[LAK on r2SCAN+rVV10 geometries] Ta-doped 2H-MoS2 (P63/mmc) with 4.17% of Mo sites substituted (7.7×10²⁰ cm⁻³), neutral dopants periodically arranged in the layered bulk, cell fixed to the undoped r2SCAN+rVV10 one, spin-orbit interaction omitted (remark: not checked against measurements): carrier group velocity at the Fermi surface divided by that of the pristine host band, corrected for the array's zone folding = 0.95, fraction of spectral weight remaining in the unfolded band at the Fermi surface (FS) = 86 %, proportion of the band's wavefunction weight on Ta sites at E = EF = 4.8 %, projected weight of the undoped band on the atom to be replaced, at the Fermi surface = 2.9 %
[HSE06] polar orthorhombic (Pca21) HfO2 with Ce on 6.25% of the cation sites, with the dopants filling adjacent cation planes in turn, normal to the polar phase's b axis, stress-free, Hf30Ce2O64 cell (remark: not checked against measurements): computed band gap Eg (counting any defect levels) = 4.14 eV
[ωB97M-V/C-PCM//B3LYP-D4] aqueous cleavage of the Si-O bond of Si(OSi(OH)3)2F-OSi(OH)3 (a cluster model of SiO2) by acid hydrolysis with H3O⁺, 1 M etchant, 3 more waters treated explicitly, associative channel, distinct from the lowest-lying path found (remark: this method missed its lab check; probably too high, as the hydronium must stay beside the bond): overall free-energy barrier ΔG‡ (25 °C, largest climb from the reactants or any earlier minimum) = 91.4 kJ mol⁻¹
[B2GP-PLYP-D3(BJ)//ωB97X-D3(BJ)] electron-induced ion-pair dissociation of gaseous CoCl2(NH2) into NH2⁺ and CoCl2⁻ (remark: not checked against measurements; an electronic state is unsure; spin-contaminated): thermochemical threshold at 0 K = 9.40 eV
[B2GP-PLYP-D3(BJ)//ωB97X-D3(BJ)] gas-phase dissociative ionization e⁻ + SbMe2 → SbMe⁺ + CH3 + 2 e⁻ (remark: not checked against measurements): thermochemical threshold at 0 K = 10.11 eV
[ωB97M-V/C-PCM//B3LYP-D4] aqueous-phase oxidation of the silicon–hydrogen bond in Si(OH)3-H by peroxyacetic acid, 3 additional explicit water molecules, 1 M etchant, stepwise oxidation (remark: this method missed its lab check; the change with temperature is unreliable; probably too high, as this functional overestimates saddles with a long O-O bond): log10 of the Eyring rate constant per bond (s⁻¹) at 80 °C and 1 M etchant = -5.1
[LAK on r2SCAN geometries] amorphous InGaZnO_x (In/Ga/Zn molar ratio 2/1/1), H atom (of a hydroxyl; nearest O at 0.993 and 1.76 Å; its O has In at 2.24 Å (which has 6 O), In at 2.39 Å (5 O), In at 2.44 Å (6 O)) at interstitial H (charge -1; as a hydroxyl; nearest metals In at 2.5 Å, In at 2.7 Å, Zn at 2.8 Å, Zn at 2.8 Å and In at 2.9 Å) (remark: such values missed their lab check, which had only other elements; a learned potential made the glass; the structure isn't a minimum in HSE06; metals trap two of the electrons, and in HSE06 such forms are almost never as stable as charge +1; includes a lasting rearrangement of the glass): ²H quadrupolar coupling constant (C_Q) = 0.209 MHz, ηQ = 0.03
[r2SCAN+rVV10] Si4O5N2 (amorphous), reaction Si-O + H2O → Si-OH + H-O of one molecule with one Si-O bond, one site picked for a low-lying TS, d(Si–O) = 1.65 Å, ∠Si–O–Si = 91°, attacked Si bound to 2 O + 2 N, leaving O to 2 Si (remark: barely checked against measurements; a learned potential made the glass; probably about 0.2 eV too low, to judge by coupled cluster on molecules; the highest of 2 saddles): transition state energy ETS (referenced to the free gas and pristine glass) = -0.06 eV, ΔE‡ relative to the molecule's lowest minimum beside the bond = 0.26 eV
[LAK on r2SCAN geometries] bismuth-doped 4H-SiC (P6_3mc) containing 1.0×10²¹ cm⁻³ of substitutional Bi_C (2.08% of that sublattice), ordered neutral h-site dopants, 4 Si neighbors, undoped-host lattice (r2SCAN), site sym. 3m, w/o SOC (remark: not checked against measurements; another form is close in energy, and other methods may prefer it; its carriers are neither clearly free nor bound; the conduction band edge is ill-defined): shift of the lowest split CBM level upon doping = -0.716 eV, spectral weight of the lowest sublevel of the split CBM = 18 %, E(2nd-lowest split CBM level, doped) − E_CBM(undoped) = -0.199 eV, unfolding weight of the second CBM sublevel in order of increasing energy = 12 %, doping-induced shift of the third-lowest sublevel of the split conduction band edge = 0.032 eV, spectral weight of the third-lowest level into which the conduction band edge splits = 62 %
[r2SCAN on r2SCAN+rVV10 geometries] a free-standing (110) film of 6 cation layers cut from tetragonal (P42/nmc) Hf0.5Zr0.5O2, indexed on a 3.6 × 3.6 × 5.2 Å cell, Hf and Zr in alternate planes, with 1 × (O replaced by 2 Cl) on each face per 26 Å² cell (remark: not checked against measurements; the film left that phase as it relaxed, and what it became depends on the search): area-normalized excess energy ΔE/2A (average of both faces, relative to the crystal and free HCl and H2O at 0 K) = 0.935 J/m², total energy referenced to the monoclinic (P21/c) bulk crystal and isolated HCl and H2O at T = 0 K = 369.1 meV per cation, E(products) − E(reactants) per O replaced by 2 Cl when the clean slab reacts with HCl and liberates H2O = -1.613 eV, absolute vacuum-level difference between the two surfaces = 0.00 eV
[HSE06 (partly with r2SCAN force constants) + T-matrix and Boltzmann transport] 3C-silicon carbide (F-43m), La incorporated on the C sublattice (LaC), +3 charge state, La displaced from the lattice site on relaxation, without phonon–carrier scattering (remark: the same calculation in r2SCAN missed its lab check on dopants that give free carriers; the defect's scattering is probably a little low; may not be converged in the phonon mesh; rough, as it's largely extrapolated to long waves; from a small supercell, whose images affect the defect strongly): lattice thermal conductivity at 300 K for a defect concentration of 1 × 10²¹ cm⁻³ = 38.6 W/mK
[BEEF-vdW on rev-vdW-DF2 geometries] bare Cu2O(111), ordered monolayer of the phosphonic acid C12H24F3O3P (R-PO(OH)2 → RPO3H* + H*, R = 12,12,12-trifluorododecyl, H* on a surface anion), 2.15 molecules per nm², 2 per cell (remark: not checked against measurements; a non-stoichiometric surface may be more stable; a proton has passed between the heads, so the equation gives their average form; includes a rearrangement of the surface): grafting energy per molecule from the vapour onto the ungrafted surface (favourable when negative) = -2.64 eV
[HSE06] diamond cubic silicon, In–Si defect pair (In_{Si}–Si_{i}), charge 0, spin 1/2, about Cs symmetry, nucleus: Si with 4 Si at 2.35 to 2.40 Å, 2.73 Å from the atom with the most spin (remark: probably depends on the cell's size; rough, as it's sensitive to the k-mesh; the isotropic part lacks core polarization): ²⁹Si principal hyperfine coupling constant (smallest in magnitude) = -3.06 MHz, ²⁹Si principal hyperfine coupling constant (intermediate in magnitude) = -4.65 MHz, ²⁹Si A-tensor eigenvalue of greatest magnitude = -5.67 MHz
[r2SCAN ΔSCF on r2SCAN+rVV10 geometries] bare (110)-oriented molybdenum surface, surface Mo atom (bonded to 10 Mo, and to N of the adsorbate; 0.1 Å above the adsorbate-free surface's top heavy atom) beside reacted N2O (split into N2 (on Mo) and O (on Mo)), at a coverage of 0.89/nm² (remark: other products may be lower): binding energy of the Mo 3d5/2 photoemission line (zero at the Fermi level, calibrated using one measured line) = 227.92 eV, Mo 3d5/2 core-level shift with respect to the substrate line = 0.02 eV, initial-state contribution to the Mo 3d5/2 core-level shift relative to the substrate peak = 0.14 eV, relaxation contribution to the Mo 3d5/2 chemical shift with respect to the substrate peak = -0.12 eV
[BEEF-vdW on rescaled rev-vdW-DF2 geometries] a layer of atomic O on the Si-terminated TaSi2(10-12) surface, 4.9 O atoms/nm² (remark: the same calculation in rev-vdW-DF2 missed its lab check on pure metals): mean adsorption energy per O atom (O taken from gaseous H2O minus H2, negative if exothermic) = -1.35 eV
[a collision-limit estimate on r2SCAN-D4//PBE0-D3(BJ)] gas-phase reaction ZrCl3(NEtMe) → ZrCl3 + NEtMe (remark: not checked against measurements): log10 of the upper limit to the high-pressure-limit rate constant (s⁻¹) at 200 °C = -20.4, log10 of the upper limit to the high-pressure-limit rate constant (s⁻¹) at 300 °C = -13.5, log10 of the upper limit to the high-pressure-limit rate constant (s⁻¹) at 400 °C = -8.7
[RPBE + Boltzmann transport] Ir3Hf (Pm-3m) (remark: the same calculation in r2SCAN missed its lab check): phonon-limited electron mean free path at 295 K, calculated as ρλ divided by the phonon-limited resistivity = 6.60 nm, λe (current-weighted, T = 295 K) = 8.60 nm
[harmonic transition-state theory on r2SCAN+rVV10//rev-vdW-DF2] reaction Ta(N(CH3)2)2N* → Ta(N(CH3)2)N* + N(CH3)2* on N-terminated ε-TaN(10-11) (remark: the same calculation in rev-vdW-DF2 missed its lab check on barriers): decadic logarithm of the forward rate coefficient in s⁻¹ at 200 °C = 1.2, decadic logarithm of the forward rate coefficient in s⁻¹ at 300 °C = 3.3, decadic logarithm of the forward rate coefficient in s⁻¹ at 400 °C = 4.7, common logarithm of the rate constant of the back reaction in s⁻¹ per site, at 300 °C and unit coverages = 6.2
[r2SCAN-D4//PBE0-D3(BJ)] gas-phase reaction Cu(OiPr) → Cu + OiPr (remark: not checked against measurements): bond dissociation enthalpy at 298 K = 260.4 kJ mol⁻¹
[optB88-vdW//rev-vdW-DF2] hafnium monosilicide (Pnma), (111) slab, outer planes as cut: Hf/Hf/Si/Hf at depths of 0.0/0.3/0.6/0.7 Å, axes: 6.9 × 3.8 × 5.2 Å (remark: not checked against measurements): work function = 3.68 eV
[binary-encounter-Bethe (BEB) theory on Hartree-Fock orbitals with an ωB97M-V threshold] gaseous Zn(allyl), name: (allyl)zinc (remark: not checked against measurements): total electron-impact ionization cross section at 8 eV = 0.194 Å², total electron-impact ionization cross section at 10 eV = 0.887 Å², total electron-impact ionization cross section at 12 eV = 1.63 Å², total electron-impact ionization cross section at 15 eV = 2.89 Å², total electron-impact ionization cross section at 20 eV = 5.07 Å², total electron-impact ionization cross section at 30 eV = 8.15 Å²
[ωB97M-V//ωB97X-D3(BJ)] gaseous SiH2(OMe), name: dihydrido(methoxo)silicon: energy change of the cation on relaxation from the neutral geometry = -1.09 eV, ΔE for anion relaxation from the neutral equilibrium structure = -0.71 eV
[LAK on r2SCAN geometries] a-InGaZnO4 cooled at a rate of 270 × 10¹² K/s, Ga atom (bonded to 5 O at 1.83 to 2.05 Å), defect-free quenched configuration #8 (remark: such values missed their lab check; a learned potential made the glass): ⁷¹Ga NMR quadrupolar coupling parameter C_Q = -17.3 MHz
[r2SCAN+rVV10] Si36F8O68 model of FSG (SiOF) containing 7 atom % F, reaction Si-O + H2O → Si-OH + H-O of one molecule with one Si-O bond, single representative site in the absence of the molecule, bond length 1.62 Å, bond angle 150° at O, nearest neighbors 4 O for the attacked Si and 2 Si for the leaving O (remark: the glass is a bond-switching model): atoms-in-molecules (AIM) charge on the Si undergoing attack = 3.28 e, leaving O Bader charge = -1.64 e
[ωB97M-V/SMD//B3LYP-D4] first intermediate in the aqueous cleavage of the Si-O bond of Si(OSiH3)2(OH)-OSiH3 (a cluster model of SiO2) by H2O2 (keeping its O-O bond), 3 further explicit waters, etchant at 1 mol/L, associative path; at this point: adduct: WBI(Si–O_leaving) = 0.57, q_IAO(central Si) = 1.85 e, IAO atomic charge on the departing O atom = -1.02 e
[RPBE on r2SCAN geometries] tin (I41/amd), glide on (110) with slip vector 1/2[1-11] (remark: not checked against measurements): unstable stacking energy, atoms relaxed only perpendicular to the fault plane = 363 mJ/m²
[scalar-relativistic r2SCAN] pair of neutral Na and Ca atoms in vacuum, lowest state found, E_int/Vnn, with Vnn the nuclear repulsion energy (remark: not checked against measurements): screening function at r = 2.6 Å = 0.000499, screening function at r = 2.8 Å = 0.000162, screening function at r = 3 Å = -8.73e-05, screening function at r = 3.25 Å = -0.000290
[r2SCAN] indium(III) phosphide (F-43m), [110] compression with full transverse and shear relaxation: lateral strain normal to both the load axis and [001] at 12% axial compression = 0.4 %
[scalar-relativistic r2SCAN] an isolated pair of neutral He and Na atoms, lowest electronic state found, relative to the separate atoms (remark: not checked against measurements): interaction energy at a separation of 0.25 Å = 360.1 eV, interaction energy at a separation of 0.3 Å = 243.4 eV, interaction energy at a separation of 0.35 Å = 173.6 eV, interaction energy at a separation of 0.4 Å = 130.1 eV, interaction energy at a separation of 0.45 Å = 101.8 eV, interaction energy at a separation of 0.5 Å = 82.29 eV
[ωB97M-V//ωB97X-D3(BJ)] gas-phase dissociative electron attachment e⁻ + MoO2Cl(OMe) → MoOCl(OMe) + O⁻ (remark: not checked against measurements; unsure, as CCSD(T) disagrees): thermochemical threshold at 0 K = 4.56 eV
[ωB97M-V//ωB97X-D3(BJ)] gas-phase elimination of the OCH2CF3⁻ anion from TaCl4(OCH2CF3)⁻ to leave TaCl4 (remark: not checked against measurements): dissociation energy at 0 K = 4.01 eV
[r2SCAN+rVV10] polar o-phase (Pca21) HfO2 (001) film with 7 layers of metal ions and vacuum on both sides, polar axis ∥ c, adsorbate-free, P+ and P− faces refer to the as-cut slab (remark: not checked against measurements; the film left that phase as it relaxed, and what it became depends on the search): effective coordination number (ECoN) of cation layer 1 from the positive polar face = 4.9, effective coordination number (ECoN) of cation layer 2 from the positive polar face = 6.3, effective coordination number (ECoN) of cation layer 3 from the positive polar face = 6.6, effective coordination number (ECoN) of cation layer 4 from the positive polar face = 6.6, effective coordination number (ECoN) of cation layer 5 from the positive polar face = 6.4, effective coordination number (ECoN) of cation layer 6 from the positive polar face = 5.9